formula & space group & system & functional & result \\
\hline
Sn$_{2}$CoLa & Cmcm, No. 63 & - & PBEsol & calculated density 7.95 g/cc; D(E$_{F}$) 0.58 per eV per atom \\
La3Ac3B2N7 & Cm & - & r²SCAN+rVV10 & E$_{form}$ -1.51 eV atom⁻¹ \\
Cu$_{3}$SrSi & P4/nmm, No. 129 & - & r²SCAN & volume 17.5 Å³ per atom \\
MgK$_{2}$GeI$_{6}$ & R3, No. 146 & - & r²SCAN+rVV10 & volume 38.1 Å³ per atom \\
Bi$_{2}$TlRbS$_{4}$ & P2/m, No. 10 & - & r²SCAN, averaged at 300 K & average hole effective mass 0.37 mₑ \\
IrRh$_{6}$Mg & Fm$\bar{3}$m, No. 225 & wavelength: 633, thickness: 10 & PBEsol, from the optical spectrum & ω$_{p}$,intra 7.15 eV \\
NaLiN$_{6}$ & C2/m, No. 12 & - & r²SCAN+rVV10 & pressure derivative of the average refractive index (dn/dP) 14.65 10⁻³ per GPa; maximum acousto-optic figure of merit M$_{2}$ for longitudinal waves 15.17 10⁻¹⁵ s³/kg; maximum Brillouin figure of merit n⁷p²/(ρv) 1444.1 10⁻⁹ m² s/kg \\
Pb$_{2}$Cd$_{2}$Ba & I4/mmm, No. 139 & - & r²SCAN+rVV10 & maximum phonon frequency ω$_{max}$ at the Gamma point (no NAC) 160 1/cm; lowest optic-mode frequency ω$_{opt}$,min 32 1/cm; Ba vibrational wavenumber (in phase with its own images) 61 1/cm \\
ScP$_{5}$ & P2$_{1}$/m, No. 11 & - & r²SCAN & magnetization M 0.00 μB per atom \\
GaRhO3 & P63/mmc & temperature: 300, grain: 20 & Boltzmann equation in r²SCAN & direction-averaged lattice contribution to the thermal conductivity at 300 K from Boltzmann transport theory at the r2SCAN level 65.11 W m⁻¹ K⁻¹; r2SCAN lattice thermal conductivity at 300 K for a grain size of 20 nm 13.7 W m⁻¹ K⁻¹ \\
Ag$_{4}$Lu & I4/m, No. 87 & - & r²SCAN & calculated density 10.82 g/cc; ΔE vs. competing phases -15 meV per atom; E$_{coh}$ per atom 3.36 eV atom⁻¹; D(E$_{F}$) 0.32 per eV per atom \\
Ba3SiO & R-3 & - & HSE06 & volume 33.8 Å³ per atom \\
Mg$_{3}$B$_{2}$C$_{4}$N$_{4}$ & C2/m, No. 12 & - & r²SCAN+rVV10 & calculated density 2.18 g/cc; ΔE vs. competing phases 715 meV per atom; E$_{coh}$ per atom 5.32 eV atom⁻¹ \\
Na2Ba2O & Ibam & - & HSE06 & E$_{form}$ -1.08 eV atom⁻¹ \\
Nb$_{5}$N$_{7}$ & C2/m, No. 12 & - & r²SCAN, from the optical spectrum & ω$_{p}$,intra 4.45 eV \\
Be$_{2}$LiBS$_{4}$ & I$\bar{4}$2m, No. 121 & - & r²SCAN & magnetization M 0.00 μB per atom \\
BeZnSr$_{2}$F$_{8}$ & P2$_{1}$, No. 4 & - & DD-r²SCANH with spin-orbit coupling & lowest direct band-to-band transition energy minus band gap in DD-r2SCANH 0.00 eV \\
ScTlSe$_{2}$ & R$\bar{3}$m, No. 166 & temperature: 600, bands: hse06, carriers: electrons, doping: 19 & phonons at Γ and the response to a field (r²SCAN+rVV10) & static relative permittivity supplied to AMSET 25.7; effective polar-optical-phonon (POP) energy 22 meV \\
CoNaCs$_{2}$F$_{6}$ & P$\bar{3}$m1, No. 164 & - & r²SCAN+U & volume 18.9 Å³ per atom \\
Al$_{2}$O$_{2}$Te & Cmc2$_{1}$, No. 36 & - & r²SCAN & magnetization M 0.00 μB per atom \\
Rb2AgCl & Cmcm & - & r²SCAN & E$_{form}$ -1.05 eV atom⁻¹ \\
Hg$_{2}$Zn$_{3}$C$_{4}$N$_{4}$Cl$_{2}$ & Cm, No. 8 & - & HSE06 & theoretical direct band gap 3.98 eV \\
Pb$_{2}$Cs$_{2}$Si$_{4}$O$_{11}$ & P$\bar{1}$, No. 2 & - & r²SCAN & E$_{form}$ -2.53 eV atom⁻¹ \\
YLi$_{3}$As$_{2}$ & P$\bar{3}$m1, No. 164 & - & r²SCAN & calculated density 4.12 g/cc; ΔE vs. competing phases -6 meV per atom; E$_{coh}$ per atom 3.59 eV atom⁻¹ \\